Simulation summary

α-quartz SiO2, pair made of a C substitutional on O and a K interstitial, charge 0, C1 symmetry, local vibrational mode: the highest of 2, in a phonon gap
functional: RPBE at r2SCAN's lattice
remark: its lab check passed, but had no case like this
harmonic vibrational frequency: 971 1/cm

gaseous Al(C2H5)3
functional: rev-vdW-DF2//r2SCAN+rVV10
remark: only r2SCAN+rVV10 has a lab check's verdict
association energy of two monomers per dimer, negative if bound: -0.87 eV

cleavage of hydrogen from surface-bound C2H5, with CH3CH and H both staying adsorbed, on RuAl(100) terminated by aluminum
functional: RPBE//rev-vdW-DF2
activation energy from the adsorbed reactant: 2.00 eV

gaseous 4-methylamino-3-penten-2-one (Hacnac), C atom (bonded to O and 2 C), isolated molecule
functional: r2SCAN ΔSCF on r2SCAN+rVV10 geometries
vacuum-referenced C 1s core-level binding energy calibrated against one experimental peak: 291.85 eV
C 1s BE shift from C with 4 bonded H neighbors in CH4 vapor: 1.01 eV
initial-state component of the C 1s binding energy shift with respect to C coordinated by 4 H atoms in gaseous CH4: 2.24 eV
final-state contribution to the C 1s core-level shift relative to C bonded to 4 H in gas-phase CH4: -1.23 eV

clean W(110), reaction Hf(NEtMe)4 → Hf(NEtMe)3* + NEtMe* (Hf(NEtMe)4 = tetrakis(ethylmethylamido)hafnium), 1.13 nm² supercell
functional: RPBE//r2SCAN+rVV10
remark: r2SCAN+rVV10 missed its lab check on barriers; crowded by its periodic images
ETS − EIS, with the adsorbed state as initial state (IS): 0.53 eV
transition-state energy referenced to the reactants at infinite separation: 0.97 eV

aqueous conversion of [Si(C2HO4)(OH)3(H2O)] (trigonal bipyramidal, singlet, ligand bound by 1 carboxyl O, protonated at carboxyl O) to [Si(C2HO4)(OH)3] (tetrahedral, singlet, ligand bound by 1 carboxyl O, protonated at carboxyl O), balanced by liquid water; ligand, in any protonation state: oxalate
functional: r2SCAN-D4/SMD//B3LYP-D4 with no outer waters
remark: not checked against measurements
ΔG° at 25 °C: -18.3 kJ mol⁻¹

alpha-Al2O3 (space group No. 167), Sb substitutional on Al, total magnetization (μB): 1 for q = -1, 0 for q = -2
functional: hybrid DFT (HSE06)
generalized coordinate change ΔQ, charge states -1/-2: 2.61 amu^½ Å
largest atom displacement on changing charge state, -1/-2: 0.29 Å

gas-phase dissociative ionization e⁻ + Li(dmae) → Li⁺ + dmae + 2 e⁻, dmae: 2-dimethylaminoethoxo
functional: CCSD(T)//ωB97X-D3(BJ)
remark: not checked against measurements
minimum energy thermochemically required for the reaction at 0 K: 9.77 eV

gas-phase reaction TaH5 + H2S → TaH4(SH) + H2
functional: r2SCAN-D4//PBE0-D3(BJ)
remark: not checked against measurements
reaction enthalpy at 298 K: -147.7 kJ mol⁻¹

Ge (space group No. 227), tin impurity on a germanium site at a pure-edge Lomer dislocation, Burgers vector 1/2⟨110⟩, line along ⟨110⟩, glide plane (001), core structure: 5/7 ring, one defect per 16.1 Å of line
functional: DFT (r2SCAN)
remark: the crystal between the cell's cores is strongly sheared
Sn nearest-neighbour distance at the dislocation core (q = 0): 2.67 Å
Loewdin partial charge of the tin atom at the dislocation core, for overall defect charge 0: 0.24 e
distance from the dislocation core center to the most stable site, q = 0: 2.8 Å
excess Voronoi cell volume in the defect-free core at its preferred segregation site (charge state 0): 22.3 %

NiSi(001) surface (space group No. 62), outer planes as cut: Si/Si/Ni/Ni at depths of 0.0/0.9/1.5/2.2 Å, axes: 5.2 × 3.4 × 5.6 Å
functional: optB88-vdW//rev-vdW-DF2
remark: not checked against measurements
specific surface energy (at mid-range chemical potentials): 2.0 J/m²

gas-phase transition structure for the formation of Si(CH3)3(NHSi(OSiH3)3) and HCl from SiCl(CH3)3 and Si(NH2)(OSiH3)3, singlet path, step 2 of 2; second reactant: a molecular model of an amino group on oxide; surface modeled: silicon oxynitride
functional: ωB97X-D3(BJ)
interatomic distance R(Si-Cl) for the bond cleaved during the reaction: 3.80 Å
silicon-chlorine bond order from Mayer analysis for the bond that the reaction breaks: 0.04
interatomic distance R(H-N) for the bond cleaved during the reaction: 1.34 Å
hydrogen-nitrogen bond order from Mayer analysis for the bond that the reaction breaks: 0.33
Si-N internuclear distance for the bond formed in going from reactants to products: 1.80 Å
MBO of the Si–N bond that forms in the reaction: 0.90

the gas-phase reaction Fe(C6H6)(cod) → Fe(C6H6) + cod, cod: 1,5-cyclooctadiene
functional: a collision-limit estimate on PBE0-D3(BJ)
remark: not checked against measurements; the functionals disagree widely
upper bound on log10(k∞/s⁻¹) at 200 °C: -1.2
upper bound on log10(k∞/s⁻¹) at 300 °C: 2.7
upper bound on log10(k∞/s⁻¹) at 400 °C: 5.3

cyclo[CH2CH2CH2CH2CHCH] adsorbed on Si-terminated hexagonal MoSi2(10-11)
functional: detailed balance with unit sticking on rev-vdW-DF2
remark: this method missed its lab check on binding energies
log10 of the desorption rate constant in s⁻¹ at 200 °C: 3.8
log10 of the desorption rate constant in s⁻¹ at 300 °C: 6.2
log10 of the desorption rate constant in s⁻¹ at 400 °C: 7.9

bare Cu(111), inhibitor layer of 1-hexyne (bound by BuCCH → C6H9* + ½ H2), 1.48 nm² cell, 0.7 molecules per nm²
functional: r2SCAN+rVV10
surface work function: 4.29 eV

a-TiO2, one H2O molecule, one amorphous cell, at its Ti5O5 ring bottleneck, nearest atom 1.4 Å from the center in the gas-free matrix, minimum penetrant–matrix distance H–O 1.41 Å
functional: r2SCAN+rVV10
remark: a learned potential made the glass; bonds of the glass change; for the intact gas, which may also react with the glass
hop distance over the barrier: 2.5 Å
maximum host-atom displacement between the endpoints of the migration step: 1.0 Å
activation energy for that single hop out of the shallower well (coarser computational settings): 0.14 eV
Em of that single hop from its lower-energy site (coarser settings): 1.03 eV

monoclinic HfO2 (P21/c) (101) surface, with water at a chemical potential of -1.0 eV from a free molecule's energy at 0 K, lowest termination found
functional: r2SCAN+rVV10
remark: not checked against measurements
water coverage: 4.9 H2O per nm²

HCl_ad on the CoSi(100) facet terminated by both Co and Si and already bearing Cl adatoms at an areal density of 8.5 nm⁻², surface cell area 1.17 nm²
functional: rev-vdW-DF2
remark: the surface itself rearranges
net QTAIM charge on the adsorbate: -0.01 e
ΔΦ_ads: 0.25 eV
highest harmonic wavenumber of the adsorbate: 2722 1/cm

free pair of neutral hydrogen and cadmium atoms, lowest-lying state found, classical elastic scattering, repulsive part of the interaction, H initially at rest, vs. Cd lab kinetic energy
functional: scalar-relativistic r2SCAN
remark: not checked against measurements
nuclear stopping power per unit atomic number density at 11252 eV: 213 eV Å²
nuclear stopping power per unit atomic number density at 33757 eV: 311 eV Å²
nuclear stopping power per unit atomic number density at 112522 eV: 381 eV Å²
nuclear stopping power per unit atomic number density at 337565 eV: 365 eV Å²

oxygen vacancy in a metal-insulator-metal structure with amorphous HfO2 and Pt(111) electrodes, 2.1 Å from the outermost electrode layer at interface 2, site with 2 Hf + 1 Pt nearest neighbours, areal density 9.9×10¹³ cm⁻²
functional: DFT (PBEsol)
remark: one site in one model; only its sign was checked against measurements
ΔSBH for electrons (positive = increase in effective work function): 0.02 eV

InGaZnO4 (amorphous, low density, 5.53 g/cm³), O atom (neighbours Zn at 1.87 Å (which has 4 O), In at 2.05 Å (4 O), In at 2.10 Å (3 O); 2.97 Å from the defect) at an O vacancy holding one H (charge 0; as H on metal; the missing O was bonded to 1 In, 1 Ga and 2 Zn; nearest metals Ga at 1.9 Å, Zn at 2.0 Å, In at 2.2 Å, Zn at 2.7 Å and Ga at 3.5 Å)
functional: DFT (r2SCAN)
remark: a learned potential made the glass; it may ionize in a larger cell; this form is never the stable one in HSE06
s-projected atomic spin population (PAW sphere): 0.007 electrons
l = 1 projected spin population in the atom's PAW augmentation sphere: 0.048 electrons

Al3Ti (space group No. 139), Al–Ti vacancy pair, Al3Ti-type structure
functional: DFT (r2SCAN)
remark: this method missed its lab check on diffusion in compounds; a lower path may exist; uses lower magnetic states in which it wasn't relaxed
migration energy along the c axis: 2.35 eV
c-axis diffusion activation energy Q, E_f + Em, stoichiometric composition at 300 °C: 5.80 eV

metal-ferroelectric-metal stack of (001)-oriented Pca2_1 Hf0.5Zr0.5O2 and Co-terminated CoSi2(001) at zero bias, thickness 8 cation planes, ordered alloy, CoSi2 (fluorite structure) strained to the film, abrupt single-domain model, P relative to cubic fluorite
functional: r2SCAN+rVV10
remark: not checked against measurements; the electrode is strained by up to 5.1%
out-of-plane zero-field polarization of the structure at the film center, relative to cubic fluorite: 68.6 μC/cm2
D at the film center: 71.8 μC/cm2
through-thickness strain in the middle of the film relative to bulk strained to the same in-plane lattice: -0.5 %

BaIrGe3 (space group No. 107), r2SCAN-relaxed structure
functional: hybrid DFT (HSE06)
ballistic conductance per unit area across the (001) plane: 0.401 ×10¹⁵ S/m²
ballistic conductance per unit area across the (100) plane: 0.313 ×10¹⁵ S/m²
ballistic conductance per unit area across the (110) plane: 0.302 ×10¹⁵ S/m²
ballistic conductance per unit area across the (101) plane: 0.343 ×10¹⁵ S/m²
ballistic conductance per unit area across the (111) plane: 0.318 ×10¹⁵ S/m²